HSE06-D3(BJ)//r²SCAN+rVV10 gives the reaction O-H* + (O)2AlMe* → (O)3Al* + CH4 (later ligand exchange; following O-H* + AlMe3 → O-AlMe2* + CH4 and then O-H* + O-AlMe2* → (O)2AlMe* + CH4; the grafted Al is bonded to two O and one OH of the surface) on hydroxylated alpha-Al₂O₃ (0001) surface with 15.3 bridging OH groups per square nanometre (surface supercell of 1.37 nm²) (remark: not checked against measurements) a reaction energy ΔEr to the isolated products of 0.11 eV, an overall reaction energy to separated products, best site found of -0.06 eV, an energy of reaction to the adsorbed products (desorption not included) of -0.06 eV and an energy of desorption of the gaseous product of 0.17 eV.

PBEsol ΔSCF on r²SCAN+rVV10 geometries gives a surface Hf atom (bonded to 5 O and N, and to Cl of the adsorbate; 1.2 Å below the adsorbate-free surface's top heavy atom) beside intact adsorbed MoO2Cl2 on aminated monoclinic HfO2(001), with 3.8 bridging NH2 and 3.8 bridging OH per nm² (coverage 0.95 per nm²) (remark: its lab check passed, but had no case like this; the surface is metastable, as it has a lower form; less sure for a transition metal in a compound) a binding energy offset of the hafnium 4f7/2 photoemission peak from the substrate's own peak of 0.02 eV.

LDA gives perovskite-type KNbO₃ (film orientation: (111), biaxial strain: -2%, SG: R3m, axes: pseudocubic a ≤ b ≤ c, T: 0 K, single domain, constant strain) (remark: the same calculation in r2SCAN+rVV10 missed its lab check; the cell is polar, so this may be a frozen ferroelectric's response) an average static dielectric constant of 95.4, a static dielectric constant εs normal to the film plane of 73.5, a static dielectric tensor component εaa of 95.4, a static dielectric tensor component εbb of 95.4 and a static dielectric tensor component εcc of 95.4.

rev-vdW-DF2 predicts that the elementary step O₃* → O₂* + O* on O-covered Rh(111) with 9.9 preadsorbed O atoms per nm² (A = 1.01 nm²) (remark: not checked against measurements; the layer rearranges into a higher form than its reference, and a lower one may exist; it may split as it lands; the search may have missed a lower arrangement of the layer) has a ΔEr (each adsorbed species calculated separately) of -1.57 eV.